{"compound": "InTi₃S₆", "space_group": "P3̄1m", "method": "r²SCAN", "volume per atom [Å³/atom]": 23.3}
{"compound": "GeSb₂Se₇", "space_group": "P1̄", "method": "r2SCAN+rVV10", "volume per atom [Å³/atom]": 29.7}
{"compound": "BaMgMoO₅", "space_group": "C2/m", "method": "r²SCAN", "volume per atom [Å³/atom]": 15.8}
{"compound": "La₅Ni₂As", "space_group": "P2₁2₁2₁", "method": "r²SCAN", "volume per atom [Å³/atom]": 27.4}
{"compound": "SmGdCrNiSi₄", "space_group": "Pmmn", "method": "r²SCAN", "volume per atom [Å³/atom]": 17.3}
{"compound": "SrHf₂CoP₄", "space_group": "P6₃mc", "method": "r²SCAN", "volume per atom [Å³/atom]": 19.2}
{"compound": "AlZrMoS5", "space_group": "R3m", "system": "no spin", "method": "r2SCAN+rVV10", "volume per atom [Å³/atom]": 19.6}
{"compound": "BaZnW₂Te₆", "space_group": "P1̄", "method": "r²SCAN", "volume per atom [Å³/atom]": 32.0}
{"compound": "Li₇Au₃Bi₆", "space_group": "I4̄3d", "method": "r²SCAN", "volume per atom [Å³/atom]": 22.1}
{"compound": "W2N3", "space_group": "P63/mmc", "method": "r²SCAN", "volume per atom [Å³/atom]": 11.5}
{"compound": "CoPd7As2", "space_group": "I4/mmm", "method": "PBEsol", "volume per atom [Å³/atom]": 15.3}
{"compound": "Y₂Mg₄C₃Se", "space_group": "P2₁/c", "method": "r²SCAN", "volume per atom [Å³/atom]": 18.9}